First-principles data

- Mo contact to GaSb (110): r2SCAN with HSE06 band edges (remark: this method failed a lab check: a barrier's change between two contacts on one III–V crystal; this method failed a lab check: a barrier's change between two nitrides or other such compounds on Si or Ge) φ_Bn 0.234 eV, φ_Bp 0.303 eV
- ZrSiSe/1L-HfSe2 contact: r2SCAN+rVV10 W_ad (unrelaxed) 0.262 J/m^2, sheet-to-surface distance 3.36 Å, WF of the contact 4.97 eV, shift of the vacuum level caused by the 2D overlayer 0.107 eV
- P4/nmm LaOF (100)/Cmcm CaPtO3 (110): r2SCAN+rVV10 with HSE06 band edges valence band step from CaPtO3 to LaOF -1.17 eV, conduction band step from CaPtO3 to LaOF 2.11 eV
- Pm-3m TbZn (100) with an I4/mcm Fe2B (001) overlayer: r2SCAN+rVV10 ideal work of separation (W_sep) 4.35 J/m^2, shortest distance across the interface 2.75 Å, work function of Fe2B minus that of TbZn 2.29 eV
- P4mm PbTiO3 (100) with a Fm-3m CaF2 (110) overlayer: r2SCAN+rVV10 ideal work of separation (W_sep) 1.36 J/m^2, shortest distance across the interface 2.07 Å, interface dipole -1.04 eV
- F-43m ScNiSb (100) with a Pbam PbZrO3 (001) overlayer: r2SCAN+rVV10 ideal work of separation (W_sep) 1.84 J/m^2, shortest distance across the interface 1.86 Å, interface dipole -1.47 eV
- Pm-3m CuAu3(111) on Fd-3m Si(111): r2SCAN+rVV10 with HSE06 band edges (remark: this method failed a lab check: a barrier's change between two metals on one substrate) φ_Bn 0.739 eV, φ_Bp 0.377 eV
- Pca21 Bi2MoO6 (100) with a R3m BaTiO3 (11-20) overlayer: r2SCAN+rVV10 ideal work of separation (W_sep) 1.98 J/m^2, shortest distance across the interface 1.84 Å